Calculated properties

Calculations on CaRh4Zn8 (No. 139) (without spin polarization) with DFT-r2SCAN yield a formation enthalpy of -0.43 eV per atom. Calculations on HfNbN2 (P4/mmm) with DFT-r2SCAN yield an atomic volume of 11.2 Å^3/atom. With DFT-r2SCAN, we obtain for a neutral vacant gallium site (Va_{Ga}) in Ga2AlN3 (No. 44) (Ga-rich conditions) an energy of formation of 7.42 eV. With r2SCAN+rVV10, we obtain for Er2C2Te (No. 12) (remark: 4f moments left out) a net magnetic moment μ of 0.00 Bohr magnetons per atom. With DFT-r2SCAN, we obtain for Mn3Co2 (No. 166) a modulus of rigidity (G) of 79 GPa and a Young's modulus of 196 GPa. Calculations on Cu2CdGeTe2S2 (No. 42) with r2SCAN+rVV10 yield an atomic volume of 23.6 Å^3/atom. With r2SCAN+rVV10, we obtain for the (100) surface of Si2Te (I-42m) a work function of 4.56 eV. Calculations on CuGaGeS4 (I-4) with DFT-HSE06 yield a calculated direct band gap of 2.76 eV and a calculated band-gap energy (incl. SOC) of 2.75 eV. Calculations on a magnesium-on-antimony substitution (Mg_{Sb}) in La3Sb5O12 (No. 217) with r2SCAN, against HSE06's band edges yield a donor transition level below the conduction band minimum of 3.08 eV and an acceptor ionization energy of 1.24 eV. Calculations on TiTa14W (Cmmm) with DFT-PBEsol yield an atomic volume of 17.4 Å^3/atom. With DFT-r2SCAN, we obtain for Ca6Pd5 (No. 71) a modulus of rigidity (G) of 22 GPa and a Young's modulus of 57 GPa. With r2SCAN+rVV10, we obtain for a (102)-oriented surface of SiC6As2H18Cl4 (No. 14) a γ_surf of 0.14 J m-2.